DFT results

RhCuAl2 (space group P4/mmm) by DFT-LDA -> bulk elastic modulus 176 GPa